Simulation summary

formula  symmetry  theory  remark  electron effective mass [m₀]
ordered Cs0.5Li0.5S  Imm2  r2SCAN  doubtful: it relaxed to a cell whose proportions differ from the given one's by over 8%  0.82
Fr2NaBiH2F4  I4/mmm  HSE06  -  0.64
Cs2P2SO5  Imm2  PBEsol  -  0.68
Ga2S2Te  Cc  LMBJ  -  0.39
ZrSi2C3  Imm2  PBEsol  doubtful: the gap is so narrow that the bands may be inverted  0.32
Ba2TlInBr5Cl  P1  optB88-vdW  doubtful  1.24
Cs2AgBr  R3m  r2SCAN  -  0.40
CsTlHgS2  P2/c  HSE06  -  0.48
Ag2NaIrH6  Fm-3m  r²SCAN+D3(BJ)  -  0.62
ordered Ga0.4Al0.6N  Imm2  PBEsol+D3  doubtful  0.25
Cs2LiAlCl6  P-3m1  PBEsol  -  0.55
NaBO2  C2/c  r²SCAN+D3(BJ)  -  0.56